compound, case, functional, remark, desorption energy of the etch product [eV]
β-ZrF4 (100) surface, "reaction ZrBr4* → Zr vacancy + ZrBr4(g) at a top Zr atom (originally bonded to 6 F), 1.54 nm² surface cell", RPBE//r2SCAN+rVV10, not checked against measurements; a state may be metastable, -1.67
β-ZrF4(-111), "reaction Zr(TMEDA)* + 4 F* → Zr vacancy + ZrF4(TMEDA)(g) (TMEDA = tetramethylethylenediamine) at a top Zr atom (originally bonded to 6 F), 1.80 nm² cell", HSE06-D3(BJ)//r2SCAN+rVV10, not checked against measurements, 2.18
m-HfO2(-111) fluorinated to 18.3 F per nm², "reaction Hf(NMe2)* + 3 F* → Hf vacancy + HfF3(NMe2)(g) at a top Hf atom (originally bonded to already come out onto the surface, 6.3 Å from its site, and has 6 F), 1.31 nm² cell of a rebuilt version of the surface", RPBE//r2SCAN+rVV10, "not checked against measurements; the surface has many rebuilt forms, and lower ones may exist; the surface is metastable, as it has a lower form", 0.98
bare a-Al2O3 slab, "reaction Al(OCH3)3* + 3 H* (on O) → Al vacancy holding 3 H + Al(OCH3)3(g) at a top Al atom (originally bonded to 3 O), 1.11 nm² surface cell", RPBE//r2SCAN+rVV10, not checked against measurements; one patch of a glass that a learned potential made, 2.64